rearranged form of amorphous Si3N4 with F and NH, one impact of a neutral 5 eV H atom, incident along the normal, aimed at a point 0.1 Å from the highest Si atom, on a line that passes 0.69 Å from F 0.6 Å above the top and 0.10 Å from Si 0.8 Å below the top, slab at 0 K, depths below the host's highest atom, negative above it; r²SCAN molecular dynamics (remark: the total energy wasn't well conserved; one trajectory, not a mean; a learned potential made the glass); projectile KE after 54.1 fs: 3.38 eV
reconstructed variant of F-bearing amorphous SiO2, one impact of a neutral 5 eV Cl atom, 0 K slab, normal-incidence trajectory whose line lies 0.56 Å from F 1.4 Å under the top and 0.92 Å from Si 2.3 Å under the top, taken at the projectile's force maximum; r²SCAN molecular dynamics (remark: the total energy wasn't well conserved; one trajectory, not a mean; a learned potential made the glass); kinetic energy of the projectile: 1.76 eV
bare Cu(111) plus 9.1 Cl/nm², one impact of a neutral 15 eV Ar atom, normally incident, aimed 0.84 Å from Cl at height 1.6 Å and 0.17 Å from Cu at depth 0.4 Å, substrate temperature 0 K, depths relative to the highest substrate atom, negative above it; r²SCAN molecular dynamics (remark: the total energy wasn't well conserved; one trajectory, not a mean); projectile KE after 53.9 fs: 3.11 eV; projectile KE after 70.5 fs: 3.19 eV; projectile KE after 102.9 fs: 3.25 eV; projectile KE after 145.6 fs: 0.79 eV; projectile KE after 203.7 fs: 1.34 eV; projectile KE after 257.3 fs: 1.43 eV
bare monoclinic HfO2(-111), one impact of a neutral 25 eV Kr atom, incident along the normal, on a line that passes 0.80 Å from O 1.2 Å below the top and 1.59 Å from Hf 1.2 Å below the top, slab at 0 K, depths below the host's highest atom, negative above it; r²SCAN molecular dynamics (remark: one trajectory, not a mean); projectile KE after 1.3 fs: 25.04 eV; projectile KE after 9.8 fs: 25.06 eV; projectile KE after 18.4 fs: 24.89 eV; projectile KE after 27 fs: 23.58 eV; projectile KE after 35.7 fs: 18.19 eV; projectile KE after 47.2 fs: 6.79 eV
Si(100)-(2×1):Br with one Br per dimer Si atom, one impact of a neutral 25 eV Ar atom, perpendicular incidence, impact site 0.1 Å from the centre of the largest hollow among the top atoms, path missing Si (1.2 Å below the top) by 1.90 Å and Si (2.5 Å below the top) by 0.15 Å, slab temperature 0 K, depth origin at the host's highest atom, increasing downward; r²SCAN molecular dynamics (remark: one trajectory, not a mean); projectile KE after 1.2 fs: 25.04 eV; projectile KE after 7.1 fs: 25.00 eV; projectile KE after 13 fs: 24.68 eV; projectile KE after 19 fs: 23.79 eV; projectile KE after 25.1 fs: 22.71 eV; projectile KE after 31.4 fs: 22.63 eV
pristine tungsten (100) surface, one impact of a neutral 25 eV He atom, target at 0 K, bombarded at normal incidence, line of incidence 1.16 and 1.63 Å from two W atoms in the top surface plane, depth zero at the highest host atom, negative on the vacuum side; r²SCAN molecular dynamics (remark: one trajectory, not a mean); projectile KE after 12.8 fs: 14.19 eV; projectile KE after 15.3 fs: 13.30 eV; projectile KE after 36 fs: 0.74 eV; projectile KE after 60.4 fs: 9.79 eV; projectile KE after 124.9 fs: 4.28 eV; projectile KE after 247.8 fs: 1.95 eV